Cd4BeS5 (space group I-4), electrons by HSE06 + SOC → highest power factor over relaxation time (300 K) 1.8 ×10¹⁰ W/(m K² s), highest power factor over relaxation time (600 K) 5.0 ×10¹⁰ W/(m K² s), highest power factor over relaxation time (900 K) 8.9 ×10¹⁰ W/(m K² s)
orthorhombic ZnCaBaP2 (space group No. 36), positive charge carriers (holes) by HSE06 + SOC → highest power factor over relaxation time (300 K) 9.9 ×10¹⁰ W/(m K² s), highest power factor over relaxation time (600 K) 23 ×10¹⁰ W/(m K² s), highest power factor over relaxation time (900 K) 37 ×10¹⁰ W/(m K² s)